First-principles data

[rev-vdW-DF2] CH3/c-TaN(100), clean surface, distorted, not dissociated, surface concentration 0.65E14 cm-2 (remark: the thin slab distorts; the surface is metastable, as it has a lower form): shortest adsorbate–surface C–Ta distance = 2.21 Å